Crystal & Symmetry & Case & Method & Remark & 4-atom average of the Mg net atomic charge (Bader) at 2.3 Å from the defect center [e] & 4-atom average of the O net atomic charge (Bader) at 2.4 Å from the defect center [e] & Bader charge on a single Mg atom at 3.1 Å from the defect centre [e] & Bader charge on a single O atom at 3.2 Å from the defect centre [e] & Bader charge on a single Mg atom at 3.2 Å from the defect centre [e] & 4-atom average of the Mg net atomic charge (Bader) at 3.7 Å from the defect center [e] \\
\hline
MgO & Fm3̄m & Mg-site Li complexed with an O-site vacancy (Li_Mg–V_O), defect charge of -1 & r2SCAN meta-GGA & leaves out electrons in basins with no nucleus & 1.62 & -1.67 & 1.67 & -1.66 & 1.62 & 1.67 \\